At the r²SCAN+rVV10//rev-vdW-DF2 level, the reaction Mo(acac)3* → Mo(CH3C(O)CC(CH3)O)(acac)2* + H* on Mo(110) precovered with 14.3 Al per nm² (1.75 nm² cell, acac: acetylacetonate) (remark: the same calculation in rev-vdW-DF2 missed its lab check on clean surfaces' barriers) shows an energy of the transition state relative to the gas-phase reactant of -1.14 eV.
According to optB88-vdW//rev-vdW-DF2, the reaction ScCp3* → Sc(cyclo[CCHCHCHCH])Cp2* + H* on Al/Sc-terminated Al3Sc(111) precovered with 2.5 CH3CH(CH2)CH3 per nm² (2.03 nm² cell) (remark: the same calculation in rev-vdW-DF2 missed its lab check on clean surfaces' barriers; any barrier to entering the layer is left out) has an energy of the transition state relative to the gas-phase reactant of -1.31 eV.